First-principles data

- wurtzite aluminium nitride (space group P6_3mc, hexagonal), O_N–Hf_Al complex, charge +1, spin 1/2, about C1 symmetry, nucleus: Al with 4 N at 1.88 to 1.90 Å, 5.28 Å from the atom with the most spin: r²SCAN on HSE06 geometries ²⁷Al nuclear quadrupole coupling constant (NQCC) -1.76 MHz, spin-up minus spin-down electron count in the atom's Voronoi cell 0.010 electrons
- θ-aluminium oxide (space group C2/m, monoclinic), Vac_O–F_O complex, charge 0, spin 1/2, on the O site with 3 Al at a mean 1.83 Å and the O site with 3 Al at a mean 1.79 Å, about C1 symmetry, nucleus: Al with 2 O at 1.82 to 1.85 Å and 1 Al at 2.46 Å, with the most spin: PBEsol on HSE06 geometries ²⁷Al nuclear quadrupole coupling constant (NQCC) 20.6 MHz, spin-up minus spin-down electron count in the atom's Voronoi cell 0.253 electrons